First-principles data

When a Zn atom (bonded to 4 O; 2.81 Å from the defect) at an O vacancy (charge +2; the missing O was bonded to 1 Ga and 2 Zn; nearest metals Zn at 2.2 Å, Ga at 2.7 Å, Zn at 2.8 Å, Zn at 3.0 Å and Ga at 3.5 Å) in a-InGaZnO₄ (cooling rate 3 K/ps) is calculated with HSE06 on r²SCAN geometries (remark: such values missed their lab check; a learned potential made the glass; includes a lasting rearrangement of the glass), the ⁶⁷Zn C_Q is -12.5 MHz.

When Li2Sn5 [P4/mbm] (r2SCAN structure) is calculated with HSE06 + Boltzmann transport with a constant mean free path (remark: not checked against measurements), the orbital magnetoresistance with the field perpendicular to the current (three-axis average, field × mean free path = 100 T nm) is 7.7 %, the orbital magnetoresistance with the field perpendicular to the current (three-axis average, field × mean free path = 1000 T nm) is 110 %, the orbital LMR at B × MFP = 100 T nm (mean of three axes) is 3.8 % and the orbital LMR at B × MFP = 1000 T nm (mean of three axes) is 46 %.

When H₂PO₄⁻ attack on a Si(CH₃)(NH₂)₂-NHSiH₃ cluster representing SiCN with Si–N bond rupture in aqueous medium (plus 3 explicit H2O, etchant conc. 1 M, proceeding associatively) is calculated with PBE0-D3(BJ)/SMD//B3LYP-D4 (remark: this method missed its lab check; the change with temperature is unreliable; probably overstates the barrier, as another protonated group would leave first; ωB97M-V's Si-N barriers are far below those from measured etch rates), the common logarithm of the transition-state theory (TST) rate per bond per second in 1 molar etchant at 80 °C is 7.1 and the common logarithm of the transition-state theory (TST) rate per bond per second in 1 molar etchant at 160 °C is 6.3.

When an O atom (neighbours Ga at 1.87 Å (which has 4 O), In at 2.11 Å (5 O), In at 2.19 Å (6 O); 2.53 Å from the defect) at an O vacancy (charge +2; the missing O was bonded to 3 Ga; nearest metals Ga at 1.9 Å, Ga at 2.2 Å, Ga at 2.6 Å, In at 2.8 Å and Ga at 3.1 Å) in a-InGaO (In:Ga = 1:2) (broadening of 1 eV, energy axis shifted so the ZnO peak matches experiment) is calculated with r²SCAN with half a core hole (remark: such values missed their lab check; a learned potential made the glass; includes a lasting rearrangement of the glass), the O K-edge absorption onset at a cross section of 0.25 Mb is 531.83 eV, the normalized first moment of the O K-edge XAS spectrum over 528–548 eV is 538.32 eV, the photon energy of the 1st of 2 absorption maxima at the oxygen K edge is 534.3 eV and the O K-edge XAS peak position (peak 2 of 2) is 536.2 eV.

We ran DD-PBE0 on HSE06 geometries on the zirconium–oxygen complex (Zr_Hf–Oᵢ) in baddeleyite-type hafnia (charge state +1, total spin 1/2, approximate point group C1) (remark: this charge is never the stable one) and found that its sum of Hf atomic spin populations is -0.01 electrons, its sum of O atomic spin populations is 1.03 electrons and its sum of Zr atomic spin populations is -0.01 electrons.

When gaseous CO (name: carbon monoxide) is calculated with G0W0@ωB97X-D3(BJ)//ωB97X-D3(BJ) (remark: not checked against measurements), the binding energy of the occupied level numbered 4 from the HOMO, degenerate sets counted once is 35.7 eV.

We ran DD-PBE0 on HSE06 geometries on the chlorine–scandium complex (Cl_C–Sc_Si) in 4H-silicon carbide (4H polytype, charge -1, spin 1/2, on the hexagonal site of C and the quasi-cubic site of Si, about C1 symmetry, nucleus: C with 4 Si at 1.84 to 1.90 Å, 1.84 Å from the atom with the most spin) and found that its A_iso(¹³C) is 30.9 MHz, its ¹³C anisotropic hyperfine parameter b (A∥ = a + 2b) is 1.84 MHz and its site spin magnetisation (Voronoi-cell integration) is 0.028 electrons.

We ran DFT-r2SCAN on an H atom (of a hydroxyl; nearest O at 0.968 and 2.08 Å; its O has Ga at 1.86 Å (which has 4 O), Ga at 1.97 Å (5 O)) at interstitial H (charge -1; as a hydroxyl; nearest metals Ga at 2.4 Å, Ga at 2.4 Å, Ga at 2.9 Å, Ga at 3.3 Å and Ga at 3.4 Å) in amorphous Ga2O3 (remark: such values missed their lab check, which had only other elements; a learned potential made the glass; metals trap two of the electrons; includes a lasting rearrangement of the glass) and found that its C_Q(²H) is 0.286 MHz and its asymmetry ηQ of the quadrupole coupling tensor is 0.08.

When silicon in an interstitial position (Siᵢ) in trigonal yttrium oxyfluoride is calculated with DFT-r2SCAN (remark: this charge state isn't settled), the Q_Bader(Si), q = -4 is -0.70 e.

We ran ωB97M-V//r²SCAN+rVV10 on CF₂ on the α-cristobalite SiO₂(101) facet with 4.9 NH₂ moieties per nm² (molecular adsorption, coverage 0.61 nm⁻²) (remark: not checked against measurements; the surface is metastable, as it has a lower form; at best metastable, as a reacted form is lower in r2SCAN+rVV10) and found that its adsorption energy E_ads (negative = exothermic) is -0.36 eV.

When the reaction AlCl3* → AlCl2* + Cl* on Al-terminated θ-CuAl2(001) precovered with 6.8 I per nm² (1.46 nm² cell) is calculated with optB88-vdW//rev-vdW-DF2 (remark: the same calculation in rev-vdW-DF2 missed its lab check on clean surfaces' barriers; the saddle has no imaginary mode on a rigid slab; the surface itself rearranges; the layer rearranges into a higher form than its reference, and a lower one may exist; it binds differently on the clean surface), the difference in gas-referenced transition-state energy between the covered and clean surfaces (covered − clean) is 1.88 eV.

When a Ge dangling bond back-bonded to three Ge atoms near the HfO₂/Ge(001) interface (0.7 Å into the Ge from interface 2, the lower (001) face of Ge against HfO2, total charge 0, reaction: among the atoms of Ge• + HCl, a step that breaks Ge-Ge, Hf-O and O-H and forms Ge-H and Hf-Cl) is calculated with r²SCAN+rVV10 (remark: one path at one site in one model; a more direct path may be much lower; more than one step, with one saddle converged; r2SCAN's zero-point terms may not suit the hybrids; not checked against measurements), the transition-state energy relative to the isolated neutral dangling bond and gas-phase HCl is 0.14 eV.

When beryllium hopping between interstitial positions in tantalum diboride [P6/mmm] is calculated with DFT-r2SCAN, the Be magnetic moment in the lowest-energy configuration is 0 Bohr magnetons, the defect-induced volume change upon relaxation, lowest-energy state is 14.0 Å³ and the minimum Be-B distance in the ground state is 1.88 angstrom.

We ran r²SCAN with HSE06 band edges on Bi on Be's site in wurtzite BeO [P63mc] (with the pure elements as reservoirs) (remark: not converged with the cell's size; not checked against measurements) and found that its ΔHf (EF = E_VBM + Eg/2) is 11.39 eV and its stable charge state q at midgap EF is 1 e.

When an ordered monolayer of the phosphonic acid C11H23O3P (R-PO(OH)2 → RPO3H* + H*, R = undec-10-enyl, H* on a surface anion) on clean rutile TiO₂(110) slab is calculated with rev-vdW-DF2 (remark: not checked against measurements; sensitive to the slab's thickness; a small difference, which magnifies errors; at one density or more, protons moved, so the layer isn't quite the equation's product), the energy change per molecule added on taking the packing density from 2.61 to 3.49 per nm² (negative if energy is released) is -2.4 eV.

When missing O atom with 2 H atoms added, near the boundary of amorphous La₂O₃ on amorphous SiO₂ (a-SiO₂ side of interface 1, d = 1.6 Å) is calculated with DFT-HSE06 (remark: one site in one model; the defect moves or rebonds away from this site; the passivant doesn't stay bonded at the defect; an unsure charge correction; its depth differs with its charge; not checked against measurements), the binding energy, positive = bound, referenced to 2 separate H interstitial atoms 3.5 Å into the amorphous SiO₂, at EF = EV(a-La₂O₃) is 1.15 eV.

We ran DFT-r2SCAN on an O vacancy with added F near the interface of Al2O3 on As-terminated In0.5Ga0.5As(001) (2.8 Å into the amorphous Al2O3 from interface 1, the upper As-terminated (001) face of In0.5Ga0.5As against Al2O3) (remark: one site in one model; not checked against measurements) and found that its fluorine binding energy referenced to the free atom (Fermi energy at the In₀.₅Ga₀.₅As valence-band maximum, positive if favourable) is 6.35 eV, its F binding energy Eb (free-atom reference, positive if bound, EF at In₀.₅Ga₀.₅As midgap) is 6.26 eV and its E_bind(F) (isolated-atom reference, exothermic positive, EF = E_CBM of In₀.₅Ga₀.₅As) is 6.16 eV.

We ran transition-state theory with Eckart tunneling on ωB97M-V//ωB97X-D3(BJ) on the gas-phase silylation SiH(N(CH3)2)3 + Si2H6 → CH3N(CH3)SiH(SiH3)N(CH3)CH3 + SiH3N(CH3)2 (remark: not checked against measurements) and found that its log10 k_HPL at 100 °C (k in cm³/molecule/s) is -39.7, its log10 k_HPL at 200 °C (k in cm³/molecule/s) is -34.8, its log10 k_HPL at 300 °C (k in cm³/molecule/s) is -31.5 and its log10 k_HPL at 400 °C (k in cm³/molecule/s) is -29.1.

We ran DFT-r2SCAN on an O atom (bonded to 2 In and 1 Ga; 3.63 Å from the defect) at an O vacancy (charge 0; the missing O was bonded to 1 In and 2 Ga; nearest metals Ga at 1.3 Å, Ga at 1.4 Å, In at 2.6 Å, Ga at 3.3 Å and In at 3.7 Å) in a-InGaO (In:Ga = 1:5) (remark: such values missed their lab check; a learned potential made the glass) and found that its ¹⁷O quadrupolar coupling constant C_Q is 5.53 MHz and its asymmetry ηQ of the quadrupole coupling tensor is 0.51.

We ran DFT-PBEsol on NiSi2 [Fm-3m] (fluorite-type structure, in tension along [100], other stresses relaxed) and found that its true stress σ at a tensile strain of 1% is 0.75 GPa, its true stress σ at a tensile strain of 2.5% is 1.98 GPa, its true stress σ at a tensile strain of 5% is 4.41 GPa, its true stress σ at a tensile strain of 7.5% is 6.87 GPa, its true stress σ at a tensile strain of 10% is 9.32 GPa and its true stress σ at a tensile strain of 12.5% is 11.6 GPa.

We ran r²SCAN molecular dynamics on the recoil ejection of Cl from the surface of initially bare Cu(111), then modified (added Cl: 18.2 per nm²) (kick along the outward normal to the Cl atom, which has 2 Cl-Cu bonds to the surface and is outermost, 0.66 nm² cell at 0 K, one trajectory after a recoil of 4.337 eV) and found that its kinetic energy of the chlorine atom's motion normal to the surface at 10.64 fs into the trajectory is 3.69 eV, its kinetic energy of the chlorine atom's motion normal to the surface at 23.57 fs into the trajectory is 2.55 eV, its kinetic energy of the chlorine atom's motion normal to the surface at 39.36 fs into the trajectory is 1.62 eV, its kinetic energy of the chlorine atom's motion normal to the surface at 58.95 fs into the trajectory is 1.04 eV and its kinetic energy of the chlorine atom's motion normal to the surface at 78.18 fs into the trajectory is 0.80 eV.

When Hf₀.₅Zr₀.₅O₂:Ba,Ta (3.12 and 6.25 cat%, respectively) in the monoclinic P21/c phase (relaxed lattice parameters and positions (zero stress), one Zr₁₅Hf₁₄Ta₂BaO₆₄ SQS, no configurational averaging) is calculated with DFT-HSE06, the ⟨ε^S⟩, static relative permittivity is 20.0, the minimum principal value of the static relative permittivity tensor at fixed strain is 16.3, the intermediate principal clamped static permittivity ε^S is 21.1 and the greatest principal value of the static relative permittivity tensor at zero strain change is 22.6.

We ran TASK on interstitial H near the Si₃N₄/GaN interfaces on both polar faces (interface 1: Ga-face GaN(0001)/Si₃N₄, 3.7 Å into GaN, coordination: 1 N (q = +1), 2 Ga (q = -1)) (remark: one site in one model; a metastable level in HSE06; the H stays a proton, with its electrons on the stack's own atoms; its depth differs with its charge; the same calculation in HSE06 missed its lab check) and found that its (0/-1) charge transition level above the VBM of GaN is 1.82 eV.

We ran r²SCAN ΔSCF on r²SCAN+rVV10 geometries on an I atom (bonded to Ti, and to 3 Mo of the surface; one of 2 alike) of intact adsorbed TiI4 on bare (110)-oriented molybdenum surface (coverage = 0.89/nm2) (remark: not checked against measurements; partly dissociated, with a bond stretched by over 18%; at best metastable, as a reacted form is lower) and found that its core-level I 3d5/2 binding-energy shift (relative to I bonded to Ti in gaseous titanium tetraiodide, after adding the adsorbate-free surface's work function) is -1.13 eV, its initial-state part of the I 3d5/2 shift (relative to I bonded to Ti in gaseous titanium tetraiodide, after adding the adsorbate-free surface's work function) is 1.16 eV and its final-state (screening) part of the I 3d5/2 shift (relative to I bonded to Ti in gaseous titanium tetraiodide, after adding the adsorbate-free surface's work function) is -2.29 eV.

When F added to a regular Si-Si bond near the interface of SiO₂ on unstrained Si₀.₅Ge₀.₅(001) (0.7 Å from interface 2 on the Si₀.₅Ge₀.₅ side) is calculated with DFT-HSE06 (remark: one site in one model), the total spin moment in charge state +1 is 0.00 Bohr magnetons, the length of the shortest bond formed by the F atom, with Si, charge state +1 is 1.777 angstrom and the partial charge of the fluorine atom from intrinsic atomic orbitals, charge state +1 is -0.47 e.

When a shorted capacitor of tetragonal (P4mm) PbZr0.5Ti0.5O3 (001) between Co-ended CoAl(001) electrodes (16 cation planes thick, ending in (Zr,Ti)O2 below and PbO above, ordered alloy, CsCl-type CoAl strained to fit the film, abrupt single-domain model, polarized toward the top interface, at the interface that the polarization points toward) is calculated with r²SCAN+rVV10 (remark: not checked against measurements), the N_contacts/A for O(film)–Co(electrode) is 6.3 per nm², the closest O(film)···Co(electrode) contact is 2.05 angstrom, the average O(film)–Co(electrode) contact distance is 2.15 angstrom, the N_contacts/A for Pb(film)–Co(electrode) is 18.9 per nm², the closest Pb(film)···Co(electrode) contact is 2.43 angstrom and the average Pb(film)–Co(electrode) contact distance is 2.75 angstrom.

We ran r²SCAN ΔSCF on r²SCAN+rVV10 geometries on a C atom (in C16H40N4Ta, which has no bond to the surface; bonded to 2 H, N and C; one of 6 alike) of reacted Ta(NtBu)(NEt2)3 (turned into C16H40N4Ta (with H from the slab, with no bond to the surface)) on Ru(0001) with 1 ML of H in fcc sites (coverage = 0.63/nm2) (remark: not checked against measurements; other products may be lower; the hole is probably overscreened in this small cell; a charge-transfer final state, so the main line may lie higher) and found that its core-level C 1s binding-energy shift (relative to C bonded to 2 H, N and C in gaseous Ta(NtBu)(NEt2)3, a mean over 6 such atoms, after adding the adsorbate-free surface's work function) is 1.22 eV and its final-state (screening) part of the C 1s shift (relative to C bonded to 2 H, N and C in gaseous Ta(NtBu)(NEt2)3, a mean over 6 such atoms, after adding the adsorbate-free surface's work function) is -0.69 eV.

When vacancy-compensated HfO₂:La (space group Pca21, 12.5 at.% La on a cation basis, 3.12% of O sites empty, dopants filling neighboring cation planes ⊥ c in turn) (Hf₂₈La₄O₆₂ supercell, cell shape and volume relaxed to zero stress) is calculated with DFT-HSE06 (remark: not checked against measurements; the polar phase is strongly distorted), the average ion-clamped dielectric constant ε∞ is 4.36.

When the reaction Ru(chd)(CO)3* → Ru(cyclo[CH2CHCHCHCHCH])(CO)3* + H* on Al/Ru-terminated RuAl(110) (chd: 1,3-cyclohexadiene) is calculated with rev-vdW-DF2 (remark: this method puts whole depositions too far uphill; a ligand is bound by another atom than usual), the reaction energy E_rxn, non-interacting separate adsorbates is -0.35 eV.

We ran HISS on interstitial N in HfZrO4 [Pc] (net spin 1 μB at charge 0 and 0 μB at charge -1) (remark: such values missed their lab check) and found that its vertical photoluminescence energy for electron capture at charge 0 is 1.39 eV and its vertical optical transition energy for electron ionization at q = -1 is 5.14 eV.

When TaH₃(CH₃O)₂ + SiH₄ → TaH₄(CH₃O) + SiH₃OCH₃ (gas-phase ligand exchange) is calculated with PW6B95-D3(BJ)//ωB97X-D3(BJ) (remark: not checked against measurements; the saddle lies below the separated products), the enthalpy of activation at 298 K (singlet pathway, from separated reactants) is 48.3 kJ/mol.

We ran DFT-r2SCAN on an O atom (bonded to 2 In and 1 Zn; 3.21 Å from the defect) at an O vacancy with one H 2.2 Å away (charge -1; as H on metal; the missing O was bonded to 3 In and 1 Ga; the metals nearest to the vacant site are Ga at 1.6 Å, In at 2.2 Å, In at 2.5 Å, In at 2.5 Å and Ga at 3.4 Å) in amorphous 2:1:2 indium-gallium-zinc oxide (remark: not checked against measurements; a learned potential made the glass; it may ionize in a larger cell; metals trap two of the electrons, and in HSE06 such forms are almost never as stable as charge +1; without the cell's charged background, about 0.2 eV higher per unit of positive charge; with the core hole its sign may differ) and found that its O 1s BE shift (initial state only) vs. mean O BE of the defect-free film is -0.25 eV and its O 1s binding energy shift in the initial-state approximation, relative to the same atom without the defect is 0.13 eV.